First-principles data

SiO₂(101) (α-cristobalite, single SiOH: 4.9 nm⁻²), N atom (in C2H7NOSb; bonded to 2 C and Sb; accepting an H bond from O) of the adsorbed product of the step O-Sb(NMe2)2* + H2O → O-Sb(NMe2)(OH)* + HNMe2 (earlier: Sb(NMe2)3 binds at O-H and loses NMe2 as HNMe2), θ = 0.61 nm⁻² | PBEsol ΔSCF on r²SCAN+rVV10 geometries (remark: not checked against measurements; the product may have lower forms; less sure, as electrons probably drifted into a level that the hole pulls down) | core-level N 1s binding-energy shift (relative to N bonded to 2 C and Sb in gaseous Sb(NMe2)3) 1.28 eV
fluorinated (001) surface of monoclinic HfO₂ with a bridging F coverage of 7.6 nm⁻², N atom (bonded to 2 C and Hf, and to Hf of the surface; one of 2 alike) of intact adsorbed Hf(NMe2)4, θ = 0.95 nm⁻² | HSE06 ΔSCF on r²SCAN+rVV10 geometries (remark: not checked against measurements; one of several forms of this termination; the surface is metastable, as it has a lower form) | N 1s CLS vs. the N site with one Hf and 2 C as bonded neighbours in gas-phase TDMAHf 0.71 eV
bare NiSi(010), in the setting Pnma, whose b is the shortest axis, N atom (bonded to 2 C and Zr; one of 2 alike) of intact adsorbed Zr(NMe2)4, coverage 0.44 per nm² | r²SCAN ΔSCF on r²SCAN+rVV10 geometries (remark: not checked against measurements; the thin slab distorts; the surface is metastable, as it has a lower form; partly dissociated, with a bond stretched by over 18%) | N 1s XPS chemical shift vs. N bonded to 2 C and Zr in gas-phase Zr[N(CH3)2]4 (adsorbate-free surface work function added) -0.15 eV | initial-state part of the N 1s shift (relative to N bonded to 2 C and Zr in gaseous Zr(NMe2)4, after adding the adsorbate-free surface's work function) 1.71 eV | final-state (screening) part of the N 1s shift (relative to N bonded to 2 C and Zr in gaseous Zr(NMe2)4, after adding the adsorbate-free surface's work function) -1.86 eV
corundum (alumina), N_O-Hf_Al complex, charge 0, atom: N with 3 Al at 1.84 to 1.94 Å and 1 Hf at 2.01 Å, part of the defect | r²SCAN ΔSCF (remark: such values missed their lab check) | N 1s XPS chemical shift vs. N on the O site (q = -1) 0.95 eV | N 1s initial-state CLS vs. N_O (q = -1) 1.26 eV | final-state component of the N 1s CLS (vs. N_O with q = -1) -0.31 eV
Si₃N₄/Al₀.₂₅Ga₀.₇₅N (polar faces), N atom (bonded to 2 Si at 1.72 to 1.76 Å and 1 Ga at 1.97 Å; 0.0 Å from the defect's centre; 1.3 Å into the amorphous Si3N4 from the interface at the metal face (0001) of Al0.25Ga0.75N) at an N dangling bond (backed by two Si and one Ga) (charge +1; 1.3 Å into the amorphous Si3N4 from the interface at the metal face (0001) of Al0.25Ga0.75N) in a stack | HSE06 ΔSCF (remark: atoms' shifts narrowly missed their lab check; one small model of the interface; includes a wider rearrangement of the stack; includes this model's interface dipole) | N 1s core-level shift (CLS) from the mean binding energy inside the Al₀.₂₅Ga₀.₇₅N in the absence of the defect 0.35 eV
aluminum nitride, Zn_Al-Ge_Al complex, charge 0, atom: N with 1 Ge at 1.83 Å, 2 Al at 1.88 to 1.89 Å and 1 Zn at 2.06 Å, 1.8 Å from the defect | HSE06 ΔSCF on r²SCAN geometries (remark: such values missed their lab check) | EB(N 1s) − EB(N 1s, perfect crystal) 0.27 eV
Si(100)-(2×1) with two F atoms per dimer, one at each end, N atom (bonded to 2 C and Ta; one of 4 alike) of intact adsorbed Ta(NMe2)5, θ = 0.85 nm⁻² | r²SCAN ΔSCF on r²SCAN+rVV10 geometries (remark: not checked against measurements; at best metastable, as a reacted form is lower) | nitrogen 1s core-level binding-energy shift relative to N bonded to 2 C and Ta in gaseous Ta[N(CH3)2]5, mean of 5 atoms of this kind 0.90 eV | initial-state term of the N 1s BE shift, ref. N bonded to 2 C and Ta in gaseous Ta(NMe2)5 (average of 5 such atoms) 2.06 eV | final-state effect in the N 1s core-level binding energy shift with respect to N coordinated to 2 C and Ta in gas-phase PDMAT, averaged over 5 such atoms -1.16 eV
pseudomorphic Al0.25Ga0.75N on GaN(0001), N atom (bonded to 4 Ga at 1.91 to 1.97 Å; 2.6 Å from the defect's centre; 1.6 Å into the GaN from the interface at the Ga face (0001) of GaN) at an N vacancy with added F (charge 0; 2.2 Å into the GaN from the interface at the Ga face (0001) of GaN) in a stack | r²SCAN ΔSCF on HSE06 geometries (remark: atoms' shifts narrowly missed their lab check; one small model of the interface; the alloy is an ordered stand-in) | defect-induced shift in the N 1s binding energy of the same atom 0.00 eV
hexagonal boron nitride, Vac_N-Al_B complex, at the measured lattice, charge +1, atom: N with 2 B at 1.40 to 1.43 Å and 1 Al at 1.77 Å, 1.8 Å from the defect | r²SCAN ΔSCF (remark: such values missed their lab check) | EB(N 1s) − EB(N 1s, perfect crystal) -0.37 eV | N 1s initial-state CLS vs. defect-free bulk -0.26 eV | final-state relaxation contribution to the N 1s BE shift from the perfect-lattice value -0.11 eV
bare β-Si3N4(0001), N atom (bonded to H, C and Si, and to Si of the surface; donating an H bond to N; N-C 1.56 Å, N-Si 1.93 Å, N-surface Si 1.86 Å) of intact adsorbed SiH2(NHtBu)2, coverage 0.67 per nm² | PBEsol ΔSCF on r²SCAN+rVV10 geometries (remark: not checked against measurements; the surface is metastable, as it has a lower form; partly dissociated, with a bond stretched by over 18%; at best metastable, as a reacted form is lower) | core-level N 1s binding-energy shift (relative to N bonded to H, C and Si in gaseous SiH2(NHtBu)2) 1.13 eV
surface-hydroxylated m-ZrO₂(-111) (4.5 OH_br/nm²), N atom (bonded to H, C and Si; accepting an H bond from O) of intact adsorbed SiH2(NHtBu)2, θ = 0.75 nm⁻² | HSE06 ΔSCF on r²SCAN+rVV10 geometries (remark: not checked against measurements; a bond of the surface opens) | core-level N 1s binding-energy shift (relative to N bonded to H, C and Si in gaseous SiH2(NHtBu)2) -0.72 eV
adsorbate-free Mo(110), N atom (bonded to 2 C and Al, and to Mo of the surface; one of 3 alike) of intact adsorbed Al(NMe2)3, θ = 0.89 nm⁻² | r²SCAN ΔSCF on r²SCAN+rVV10 geometries (remark: not checked against measurements) | core-level N 1s binding-energy shift (relative to N bonded to 2 C and Al in gaseous Al(NMe2)3, after adding the adsorbate-free surface's work function) 0.03 eV | initial-state part of the N 1s shift (relative to N bonded to 2 C and Al in gaseous Al(NMe2)3, after adding the adsorbate-free surface's work function) 2.47 eV | final-state (screening) part of the N 1s shift (relative to N bonded to 2 C and Al in gaseous Al(NMe2)3, after adding the adsorbate-free surface's work function) -2.44 eV
nitrided SiO₂ on the 4H-SiC{0001} faces, N atom (bonded to 3 Si at 1.77 to 1.82 Å; 2.9 Å from the defect's centre; 0.9 Å into the 4H-SiC from the interface at the C face (000-1) of 4H-SiC) at interstitial H (charge -1; 0.2 Å into the amorphous SiO2 from the interface at the C face (000-1) of 4H-SiC) in a stack | r²SCAN ΔSCF on HSE06 geometries (remark: atoms' shifts narrowly missed their lab check; one small model of the interface; atoms move off their sites) | defect-induced shift in the N 1s binding energy of the same atom -0.44 eV
sinoite (disilicon dinitride oxide), P_Si-P_Si complex, charge 0, atom: N with 1 P at 1.53 Å and 1 Si at 1.66 Å, 1.5 Å from the defect | r²SCAN ΔSCF (remark: such values missed their lab check) | EB(N 1s) − EB(N 1s, perfect crystal) -1.33 eV | N 1s initial-state CLS vs. defect-free bulk -1.32 eV | final-state relaxation contribution to the N 1s BE shift from the perfect-lattice value -0.01 eV
Si₃N₄/GaN (polar faces), N atom (bonded to 4 Ga at 1.93 to 1.98 Å; 3.1 Å from the defect's centre; 6.0 Å into the GaN from the interface at the N face (000-1) of GaN) at an N vacancy (charge +1; 6.0 Å into the GaN from the interface at the N face (000-1) of GaN) in a stack | HSE06 ΔSCF (remark: atoms' shifts narrowly missed their lab check; one small model of the interface) | defect-induced shift in the N 1s binding energy of the same atom 0.44 eV
gallium nitride, O_N-In_Ga complex, charge +1, atom: N with 3 Ga at 1.93 to 1.94 Å and 1 In at 2.09 Å, 2.1 Å from the defect | r²SCAN ΔSCF (remark: such values missed their lab check) | EB(N 1s) − EB(N 1s, perfect crystal) 0.32 eV | N 1s initial-state CLS vs. defect-free bulk 0.38 eV | final-state relaxation contribution to the N 1s BE shift from the perfect-lattice value -0.06 eV